| crystal | symmetry | case | theory | remark | result |
|---|---|---|---|---|---|
| metal-insulator-metal stack (amorphous Al2O3, TiN(001) electrodes, O excess of 5.2 atoms/nm²) | - | added Y atom (bonded to 7 O at 2.20 to 2.71 Å; 3.6 Å into the amorphous Al2O3 from the electrode's outer plane) at Y on Al's site (3.6 Å into the amorphous Al2O3 from the electrode's outer plane) in a stack | LAK ΔSCF on r2SCAN geometries | atoms' shifts narrowly missed their lab check; one small model of the interface; the stack has a lower, rebuilt form; includes a wider rearrangement of the stack; atoms move off their sites; the oxide's binding energies are probably too high | offset of the solid's Fermi-referenced Y 3d binding energy from the vacuum-referenced Y 3d ionization energy of gaseous YF3 -7.63 eV |
| amorphous InGaZnO4 | - | O atom (neighbours Ga at 1.91 Å (which has 5 O), In at 2.11 Å (5 O), In at 2.15 Å (6 O); 2.41 Å from the defect) at an O vacancy (charge 0; the missing O was bonded to 1 In and 3 Ga; nearest metals Ga at 1.8 Å, Ga at 2.3 Å, Ga at 2.3 Å, In at 2.4 Å and Ga at 3.6 Å) | r²SCAN | such values missed their lab check; a learned potential made the glass; it may ionize in a larger cell | ¹⁷O quadrupolar coupling constant C_Q 6.19 MHz; asymmetry ηQ of the quadrupole coupling tensor 0.08 |
| reaction [Ir(NH3)(H2O)5]³⁺ + NH3 ⇌ [Ir(NH3)2(H2O)4]³⁺ + H2O in aqueous solution | - | - | PBE0-D3(BJ)/SMD//B3LYP-D4 with no outer waters | the same calculation in ωB97M-V/SMD missed its lab check; the method's mean absolute error on like measurements is 8.8 log units | lg K for complex formation at 25 °C 16.0 |
| free pair of neutral lithium and lutetium atoms | - | lowest state found, head-on (180° c.m. scattering), c.m. energies | scalar-relativistic LDA | not checked against measurements | closest-approach distance at 1000 eV 0.3435 Å; closest-approach distance at 3000 eV 0.2168 Å |
| *AlBr2 → *AlBr + *Br over Mo(111) | - | - | harmonic transition-state theory on RPBE//rev-vdW-DF2 | - | log10 of the forward rate constant in s⁻¹ at 200 °C 11.7; log10 of the forward rate constant in s⁻¹ at 300 °C 11.8; log10 of the forward rate constant in s⁻¹ at 400 °C 11.9; log10 of the reverse rate coefficient in s⁻¹ per surface site at 300 °C, for unit coverages of the reacting species 8.1 |
| OH-terminated α-Al2O3(0001) with a bridging OH density of 15.3 nm⁻² | - | ordered monolayer of the silanetriol C6H8O3Si (O-H* + R-Si(OH)3 → O-Si(OH)2R* + H2O, R = phenyl), 5.11 × 10¹⁴ molecules/cm², 2 per cell | rev-vdW-DF2 | this kind of calculation missed its lab check; the silanes aren't cross-linked | film thickness from the topmost atom of the uncoated substrate to the topmost atom of the monolayer, ignoring hydrogen 6.5 Å |
| MoNBr(ad) → MoBr(ad) + N(ad) on β-Mo2N(001) (Mo/N-terminated) | - | - | r2SCAN+rVV10//rev-vdW-DF2 | this method puts whole depositions too far uphill | ΔEr (each adsorbed species calculated separately) 0.63 eV |
| (10-10) slab in vacuum with 6 cation layers cleaved from bulk wurtzite AlN (space group P6_3mc) | - | 2×1 supercell, 2 H2O adsorbed on each surface per 31 Å² cell | r2SCAN+rVV10 | not checked against measurements | E_rel (refs. bulk P63mc WZ and free H2O, 0 K) -144.1 meV per cation |
| otherwise H-covered Ge(001)-2×1 | - | reaction PH2C(CH3)3(g) → PHC(CH3)3* + H* (dissociative adsorption) at the two atoms of one dimer (bare Ge and bare Ge), 2.56 nm² cell | RPBE//r2SCAN+rVV10 | not checked against measurements | reactant adsorption energy (negative if bound) -0.41 eV; reaction energy with the separated reactants as the zero of energy, to the product -0.65 eV |
| [Co(C2H3N3)(OH)(H2O)4]2+ in water | - | octahedral, singlet, ligand bound by 1 ring N, protonated at ring N; ligand, in any protonation state: 1,2,4-triazole | B3LYP-D4/C-PCM with 12 explicit outer waters | - | average distance between Co and the coordinating ring N of the ligand 1.915 Å; average cobalt–hydroxide bond distance 1.882 Å; average Co–Ow bond distance 1.938 Å; H-bond count with outer waters (solute as donor) 8; number of hydrogen bonds accepted from outer-sphere water molecules 2 |
| AlRu | Pm-3m, #221 | slip by [001] on (110) | LDA on r2SCAN geometries | not checked against measurements | unstable stacking energy, atoms relaxed only perpendicular to the fault plane 1255 mJ/m² |
| clean (0001) surface of ruthenium | - | H2 adsorbed on a full inhibitor layer of acetylacetone (enol) (bound by Hacac → C5H7O2* + ½ H2; 2.5 per nm²), supercell area of 1.57 nm² | RPBE//r2SCAN+rVV10 | r2SCAN+rVV10 missed its lab check on layers' densities and losses; the adsorbed molecule has a nearly broken bond | molecular E_ads, negative for exothermic adsorption 0.04 eV |
| pristine (111) facet of Ag | - | ordered monolayer of the thiol C10H5F17S (R-SH → RS* + ½ H2, R = 1H,1H,2H,2H-perfluorodecyl) | optB88-vdW on rev-vdW-DF2 geometries | this kind of calculation missed its lab check; without the metal adatoms that real thiolates bind | most stable coverage by energy per molecule (among 2.32, 2.78 and 3.47) 3.47 molecules/nm² |
| gas-phase dissociation SiMe3(OtBu) → SiMe3 + OtBu | - | - | ωB97M-V//ωB97X-D3(BJ) | not checked against measurements | bond dissociation energy D_0 5.13 eV |
| Cl- and NH-capped β-Si3N4(0001) (6.0 and 6.0 sites/nm², respectively) | - | reaction aniline → NHPh* + H* (by N-H scission, opening one of the surface's Si-N bonds), supercell area of 1.50 nm² | optB88-vdW//r2SCAN+rVV10 | not checked against measurements | ΔEr for forming the adsorbed products from the non-interacting reactants 0.84 eV |
| amorphous BN with sp² bonding | - | one NH3 molecule, saddle-point configuration at one amorphous cell's B8N8 ring bottleneck, nearest atom 2.24 Å from the center in the gas-free matrix, minimum penetrant–matrix distance H–N 2.07 Å | r2SCAN+rVV10 | the glass is a bond-switching model; for the intact gas, which may also react with the glass; a lower path may be missing | q_Bader(molecule) 0.01 e; longest intramolecular bond length 1.018 Å; largest single-atom displacement of the glass network 0.39 Å; glass strain energy 0.70 eV |
| single Ta atom on freestanding 1H-WS2 monolayer with two adjacent S column vacancies (four S atoms missing) | - | saddle-point geometry for through-sheet diffusion | r2SCAN+rVV10 | - | energy penalty for distorting the sheet 4.50 eV |
| amorphous indium gallium zinc oxide with an atomic ratio of In:Ga:Zn = 3:2:1 | - | In atom (bonded to 6 O at 2.03 to 2.38 Å), pristine structure from quench run 2 | r²SCAN | such values missed their lab check, which had only other elements; a learned potential made the glass; the sign means little, as η is near 1 | ¹¹⁵In quadrupole coupling C_Q (eQV_zz/h) -279 MHz; asymmetry ηQ of the quadrupole coupling tensor 0.96 |
| near-interfacial O_i defect in an a-Al2O3/a-InGaZn4O7 stack | - | 2.5 Å into the amorphous InGaZn4O7 from interface 2, bonded to 3 In at charge 0, bonded to 3 In at charge -2, Fermi level at the VBM of amorphous InGaZn4O7, against O2 molecules | r²SCAN | one site in one model; the defect moves or rebonds away from this site; not checked against measurements | defect formation energy E_f for q = 0 0.72 eV |
| the reaction Ru(CH3C(O)CC(CH3)O)(acac)2* → Ru(acac)2* + CH3C(O)CC(CH3)O* on Ru/Si-terminated CsCl-type RuSi(110) | - | acac: acetylacetonate | rev-vdW-DF2 | this method missed its lab check | activation barrier relative to the adsorbed reactant 0.47 eV |
| single Mo adatom on Cu(100) with 0.25 ML Zn substituted into the top layer | - | - | transition-state theory on RPBE with r2SCAN+rVV10's prefactor | not checked against measurements; the added element's arrangement is assumed | surface-diffusion hop rate per path, lowest-barrier direction, 25 °C 11000 s⁻¹; surface-diffusion hop rate per path, lowest-barrier direction, 100 °C 540000 s⁻¹; surface-diffusion hop rate per path, lowest-barrier direction, 250 °C 4.5e+07 s⁻¹; surface-diffusion hop rate per path, lowest-barrier direction, 400 °C 5.2e+08 s⁻¹ |
| a free-standing (101) film of 5 cation layers cut from tetragonal (P42/nmc) ZrO2 | - | indexed on a 3.6 × 3.6 × 5.2 Å cell, with 2 × (O replaced by NH) on each face per 45 Å² cell | r2SCAN+rVV10 | not checked against measurements | average net cation charge from Bader analysis in cation layer 1 from the surface, mean of both surfaces 2.63 e; average net cation charge from Bader analysis in cation layer 2 from the surface, mean of both surfaces 2.69 e; average net cation charge from Bader analysis in cation layer 3 from the surface, mean of both surfaces 2.69 e |
| fluorinated anatase TiO2(101), with 10.3 F per nm² | - | ligand transfer F* + TiCl4 → Cl* + TiFCl3, which hands Cl to a top Ti atom (originally bonded to 4 O and 2 F), cell area 1.16 nm² | r2SCAN+rVV10 | this method missed its lab check on barriers; a lower path may exist | activation energy from the adsorbed state 0.76 eV; apparent activation barrier relative to the separated reactants 0.37 eV; reverse barrier height referenced to the adsorbed products 0.80 eV; maximum energy climb along the path through desorption, from any state to a later one 0.76 eV |
| gaseous MoCl3⁺ | - | triplet, cation of: molybdenum trichloride | ωB97M-V//ωB97X-D3(BJ) | the singlet is spin-contaminated, so the true gap may differ much | singlet–triplet electronic energy gap (ES − ET) 0.22 eV |
| gaseous RuCl(NH2)⁺ | - | quartet, cation of: amidochlororuthenium | PBE0-D3(BJ)//ωB97X-D3(BJ) | the doublet is spin-contaminated, so the true gap may differ much | ΔE_elec (doublet − quartet) 0.35 eV |
| gas-phase dissociative ionization e⁻ + MoMe(CO) → Mo(CO)⁺ + CH3 + 2 e⁻ | - | - | PBE0-D3(BJ)//ωB97X-D3(BJ) | not checked against measurements | thermochemical reaction threshold ΔE(0 K) 9.00 eV |
| ferroelectric orthorhombic HfO2 | - | N(O)–Al(Hf), most favourable atomic arrangement for each defect charge | HSE06 | the supercell may bias an open shell's anisotropy; not checked against measurements | strain derivative of the defect formation energy, dE_f/dε, for biaxial tension in the (001) plane, q = -1, EF at the VBM 34 meV/%; ∂E_form/∂ε for [100] uniaxial loading with free lateral relaxation, tensile strain positive, charge -1, Fermi energy at the VBM -1 meV/% |
| gaseous GeMeBr3 | - | name: tribromo(methyl)germane | ωB97X-D3(BJ) | - | zero point energy (ZPE) 1.096 eV; lowest normal-mode frequency (harmonic) 89 cm-1; maximum harmonic wavenumber ν̃_max 3186 cm-1 |
| zinc-blende GaP | F-43m | O on P's site, charge -1, no free-carrier scattering, 1e20 defects/cm³ | HSE06 (partly with r2SCAN force constants) + T-matrix and Boltzmann transport | the same calculation in r2SCAN missed its lab check on dopants that give free carriers; the defect's scattering is probably a little low; from a small supercell, whose images affect the defect strongly | 300 K lattice thermal conductivity with phonon MFPs boundary-limited to 20 nm 6.00 W/mK; 300 K lattice thermal conductivity with phonon MFPs boundary-limited to 100 nm 12.3 W/mK; 300 K lattice thermal conductivity with phonon MFPs boundary-limited to 1000 nm 22.8 W/mK |
| OH/H-terminated Si(100)-(2×1) (one of each per dimer, all OH on the same side of the dimer row) | - | surface Si atom (bonded to H and 2 Si, and to C of the adsorbate; 1.4 Å below the adsorbate-free surface's top heavy atom) beside reacted MeCHO (inserted into a surface Si-Si bond), surface coverage 0.85 nm⁻² | PBEsol ΔSCF on r2SCAN+rVV10 geometries | other products may be lower | EB(Si 2p3/2) (adsorbate-free surface E_vac = 0, calibrated to one experimental line) 104.01 eV; XPS chemical shift of Si 2p3/2 from the substrate component 0.30 eV |
| Ru in place of one Mo atom 1.7 Å below the Si-terminated hexagonal MoSi2(10-11) surface | - | - | r2SCAN+rVV10 on rescaled rev-vdW-DF2 geometries | the same calculation in rev-vdW-DF2 missed its lab check on pure metals | formation energy of substitutional Ru on the Mo site (referenced to the elemental solids) -0.12 eV; energy of segregation from the corresponding site 4.6 Å deep to this site (negative if favorable) -0.26 eV |
| the aqueous oxidation of the Ge-Si bond of GeH(SiH3)F-SiH3 (a cluster model of SiGe) by H2O2 | - | 3 further explicit waters, etchant at 1 mol/L, multistep oxidation | PBE0-D3(BJ)/SMD//B3LYP-D4 | this method missed its lab check; the change with temperature is unreliable; ωB97M-V's barriers for Ge and SiGe are far above those from measured etch rates | log10(k_Eyring/s⁻¹) per bond at 80 °C with 1 mol/L etchant -3.5 |